La2CuZn (P4/mmm); DFT-r2SCAN; absorption of a small sphere in water (400 to 700 nm): 22 μm²/μm³; absorption of a small sphere in water (700 to 1350 nm): 6.2 μm²/μm³